- Σ29 (520)[001] symmetric tilt grain boundary in bcc W: r2SCAN meta-GGA (remark: not checked against measurements) work of separation 5.30 J/m²
- gaseous SnHMe⁺, doublet, rearranged, cation of: hydrido(methyl)tin: ωB97X-D3(BJ) Hirshfeld charge on the Sn atom 0.79 e, Hirshfeld spin population on the Sn atom 0.96
- HfO₂ (tetragonal, P42/nmc, (100) orientation) between the Si-terminated (001) faces of two CoSi₂ electrodes shorted together, 8 cation planes thick, clamped to the polar phase's lattice, pseudocubic indices, fourfold axis in the plane along the polar phase's long axis, fluorite-type CoSi2 strained to fit the film, abrupt single-domain model, planes counted from an interface, mean of both sides: r²SCAN+rVV10 (remark: not checked against measurements; the electrode is strained by up to 5.6%; the film's middle turned polar) density of states at the Fermi level in cation plane 1 0.11 per eV per cation, density of states at the Fermi level in cation plane 2 0.0086 per eV per cation, density of states at the Fermi level in cation plane 3 0.00024 per eV per cation, density of states at the Fermi level in cation plane 4 2.8e-05 per eV per cation
- B3 AlAs, iron interstitial defect: r2SCAN meta-GGA distance from the Fe atom to its nearest neighbour, As (charge +2) 2.46 Å, distance from the Fe atom to its nearest neighbour, Al (charge +1) 2.53 Å, distance from the Fe atom to its nearest neighbour, Al (charge 0) 2.47 Å